Calculated properties

Calculations on Li3GaAl2O6 in C2/m with r²SCAN yield an electron density-of-states effective mass of 0.56 m₀, a conduction-band effective DOS at 300 K of 1e+19 cm⁻³, an energy separation between the two lowest conduction bands of 2.41 eV, a hole mass of 1.6 m₀, a m*$_{DOS}$,h of 2.0 m₀ and an effective density of states in the valence band at 300 K of 6.9e+19 cm⁻³.